First-principles data

Calculations on ordered Mg$_{0.5}$Zn$_{0.5}$S$_{0.75}$Se$_{0.25}$ (P3m1, trigonal) with GLLB-SC yield a conduction-band effective mass of 0.23 mₑ. With r²SCAN, we obtain for a free-standing 2D crystal of MoSSe a conduction-band effective mass of 0.47 mₑ. Calculations on ordered Zn$_{0.5}$Cd$_{0.5}$Ga$_{0.5}$Al$_{1.5}$O$_4$ (R3m, rhombohedral) (biaxially strained by +1.5% in the (0001) plane) with r²SCAN yield a conduction-band effective mass of 0.31 mₑ. With r²SCAN, we obtain for YLaSi$_2$O$_7$ (C2, monoclinic) a conduction-band effective mass of 0.61 mₑ. With PBE, we obtain for columbite titanium dioxide (remark: doubtful) a conduction-band effective mass of 2.00 mₑ. Experimentally, TiO2 (anatase, I41/amd) has an electron mass of 1 m_e (single crystal). With mBJ, we obtain for scacchite (manganese(II) chloride) (remark: not the ground state) a conduction-band effective mass of 1.62 mₑ. With vdW-DF-C09, we obtain for ordered W$_{0.5}$Mo$_{0.5}$S$_{1.5}$Te$_{0.5}$ (P2$_1$/m, monoclinic) (remark: doubtful) a conduction-band effective mass of 0.66 mₑ. With LDA, we obtain for ordered Mg$_{0.5}$Cd$_{0.5}$Te (P3m1, trigonal) (biaxially strained by +1.5% in the (0001) plane) a conduction-band effective mass of 0.10 mₑ. With MS2, we obtain for ordered In$_{0.125}$Al$_{0.875}$N (P3m1, trigonal) a conduction-band effective mass of 0.47 mₑ. With rev-vdW-DF2, we obtain for ScB$_5$N$_6$ (P-62m, hexagonal) (cell parameters taken from AlB$_5$N$_6$) a conduction-band effective mass of 0.71 mₑ. Calculations on sulfuric acid (H$_2$SO$_4$) (P2$_1$2$_1$2$_1$, orthorhombic) with r²SCAN+D3(BJ) yield a conduction-band effective mass of 0.55 mₑ. Calculations on Ag2Nb8O21 (C2/m) with r²SCAN yield a conduction-band effective mass of 1.66 mₑ. With r²SCAN, we obtain for ordered Zr$_{0.25}$Ti$_{0.75}$O$_2$ (P2, monoclinic) (uniaxial strain ∥ [001]: +1.6%, transverse dimensions constant) (remark: doubtful) a conduction-band effective mass of 4.25 mₑ. Calculations on LaYAlGaO6 (R3) (-1.5% biaxial strain in the (0001) plane) with r²SCAN yield a conduction-band effective mass of 3.82 mₑ. With PBE, we obtain for ordered Na$_{0.5}$Li$_{0.5}$Ta$_{0.5}$Nb$_{0.5}$O$_3$ (R3, rhombohedral) a conduction-band effective mass of 1.38 mₑ. Calculations on ordered Na$_{0.5}$Li$_{0.5}$BO$_2$ (I-4, tetragonal) (at a pressure of 4.5 GPa) with PBE yield a conduction-band effective mass of 0.66 mₑ.